At the HSE06 level, a H interstitial adjacent to Hf replacing Al in α-Al2O3 (overall spin moment 0 μB when the defect charge is +2, 1 μB when it is +1, metastable arrangement when it is +2) (remark: one charge is never the lowest (negative U); the pair isn't bound at some charges) shows a ΔQ (+2/+1) of 2.31 amu^½ Å and a largest atomic displacement between the +2 and +1 charge states of 1.12 Å.
At the HISS level, Al replacing Sn in rutile SnO2 (net magnetization 1 μB (q = 0), 0 μB (q = -1)) shows a ΔQ (0/-1) of 3.04 amu^½ Å and a largest atomic displacement between the 0 and -1 charge states of 0.22 Å.
At the HISS level, a N interstitial in monoclinic ZrO2 (space group P21/c, monoclinic) (overall spin moment 1 μB when the defect charge is +4, 0 μB when it is +3, metastable arrangement when it is +3) (remark: one charge is never the lowest (negative U)) shows a ΔQ (+4/+3) of 2.18 amu^½ Å and a largest atomic displacement between the +4 and +3 charge states of 0.26 Å.
At the HSE06 level, the hydrogen interstitial (H_i) in the vicinity of the Si(001)–SiO2 interface (structural model 2) (z = 3.9 Å into a-SiO2 (z = 0 at interface 1), nearest bonded atoms 1 H at q = +1 and 1 H at q = -1) (remark: one site in one model; its rebonding leaves an atom further out short of a bond; the defect moves or rebonds away from this site; this method missed its lab check) shows a ΔQ (0/-1) of 3.1 amu^½ Å.
According to r2SCAN, Al on Ga's site next to a vacancy of Ga in InGaZnO4 (space group P2/m) (with its cations ordered, net spin 0 μB at charge -1 and 1 μB at charge -2, in a metastable form at charge -1) (remark: one charge is never the lowest (negative U); a lower electronic state was found; less sure for a partly filled level) has a ΔQ (-1/-2) of 2.46 amu^½ Å and a largest atomic displacement between the -1 and -2 charge states of 0.16 Å.
At the HSE06 level, substitutional N on an O site near the amorphous HfO2/amorphous InGa3Zn2O8 interface (site with 2 Ga and 1 Hf neighbors in amorphous InGa3Zn2O8, 1.5 Å away from interface 1) (remark: one site in one model; the glass itself may hold the carrier; a nearby site is lower; a lower state of another sort isn't counted; includes a wider rearrangement of the stack; not converged with the cell's size; an unsure charge correction; this method missed its lab check; includes rebonding) shows a ΔQ (+3/+1) of 46.2 amu^½ Å.
According to DD-r2SCAN, Tc replacing Al in AlN (overall spin moment 0 μB when the defect charge is 0, 1 μB when it is -1, metastable arrangement when it is -1) (remark: a lower electronic state was found) has a ΔQ (0/-1) of 1.02 amu^½ Å and a largest atomic displacement between the 0 and -1 charge states of 0.14 Å.
At the DD-r2SCAN level, a H interstitial adjacent to C replacing N in β-Si3N4 (N site, CN = 3 (Si), d_avg = 1.74 Å, M = 1 μB (q = -1), 0 μB (q = -2), metastable at q = -2) (remark: one charge is never the lowest (negative U); the pair isn't bound at some charges) shows a ΔQ (-1/-2) of 2.56 amu^½ Å and a largest atomic displacement between the -1 and -2 charge states of 0.28 Å.
According to HSE06, a near-interface H_i at the GaN(0001)/pseudomorphic Al0.5Ga0.5N interface (in GaN, 2.7 Å from the Ga-face GaN(0001)/Al0.5Ga0.5N interface (no. 1), bonded to 1 N for q = +1 and 3 Ga for q = -1) (remark: one site in one model; its depth differs with its charge; this method missed its lab check; includes rebonding) has a ΔQ (+1/-1) of 7.6 amu^½ Å.
According to DD-r2SCAN, a H interstitial adjacent to Ge at a substitutional site in C (space group Fd-3m, cubic) (net magnetization 0 μB (q = +1), 1 μB (q = 0)) (remark: it has rearranged away from the named sites; the pair isn't bound at some charges) has a ΔQ (+1/0) of 0.71 amu^½ Å and a largest atomic displacement between the +1 and 0 charge states of 0.34 Å.
According to HISS, a F interstitial adjacent to a Si-on-C antisite in 4H-SiC (h configuration on the C sublattice, M(q = 0) = 1 μ_B, M(q = -1) = 0 μ_B) (remark: one charge is never the lowest (negative U)) has a ΔQ (0/-1) of 1.55 amu^½ Å and a largest atomic displacement between the 0 and -1 charge states of 0.22 Å.
According to HSE06, H_i at the SiO2/GaN interface for both polarities of GaN (Ga-face (0001) GaN/amorphous SiO2 interface 1, 1.8 Å on the a-SiO2 side, bonded to 1 O in charge state +1, to 1 Si in charge state -1) (remark: one site in one model; a metastable level; includes a wider rearrangement of the stack; the H stays a proton, with its electrons on the stack's own atoms; this method missed its lab check; includes rebonding) has a ΔQ (0/-1) of 2.9 amu^½ Å.
According to DD-r2SCAN, a Ga vacancy adjacent to N replacing O in monoclinic Ga2O3 (with the Ga site 4-coordinated by O (⟨d⟩ = 1.84 Å) and the O site 3-coordinated by Ga (⟨d⟩ = 1.87 Å), net spin moment 1 μ_B at q = -1, 0 μ_B at q = -2, q = -2 metastable) (remark: one charge is never the lowest (negative U)) has a ΔQ (-1/-2) of 5.12 amu^½ Å and a largest atomic displacement between the -1 and -2 charge states of 0.53 Å.
According to HSE06, Bi replacing Ga in GaAs (net magnetization 1 μB (q = +1), 0 μB (q = 0)) has a ΔQ (+1/0) of 1.42 amu^½ Å and a largest atomic displacement between the +1 and 0 charge states of 0.06 Å.
According to HISS, Zr replacing Hf in o-HfO2 (space group Pca21, orthorhombic) (net magnetization 0 μB (q = 0), 1 μB (q = -1)) has a ΔQ (0/-1) of 1.56 amu^½ Å and a largest atomic displacement between the 0 and -1 charge states of 0.15 Å.
According to HISS, Pt replacing In in InP (net magnetization 3 μB (q = 0), 2 μB (q = -1)) (remark: the spin is unsure) has a ΔQ (0/-1) of 3.59 amu^½ Å and a largest atomic displacement between the 0 and -1 charge states of 0.15 Å.